Q: What does DFT (r2SCAN) give for the Co-Pt-Ti-Al compound CoPt3Ti3Al in C222 (using the CoAg3Ti3Al cell parameters)?
A: The DOS near E_F (about ±0.2 eV) is 0.692 states/eV per atom.

Task: estimate the rVV10 result for the chromium chloride CrCl2 in P21.
Answer: maximum local spin moment 3.463 μ_B
When CrCl2 (Pnnm) is measured, the ordered moment is 3.68 μB (for Cr, 4.2 K).

Task: estimate the DFT-LDA result for FePt2Ni in P4/mmm (-0.75% biaxial strain in the (001) plane).
Answer: net magnetization 1.1 μB per atom

Task: estimate the DFT (PBEsol) result for the Co-Cu compound Co5Cu7 in Cmmm (remark: without LO-TO splitting).
Answer: maximum zone-center phonon frequency (no LO-TO splitting) 283 cm^-1